| crystal | symmetry | functional | total magnetic moment per atom [μB per atom] |
|---|---|---|---|
| cinnabar-type HgSe | P3221 | r²SCAN | 0.00 |
| V3GaN | Cmcm | GGA-PBEsol | 0.00 |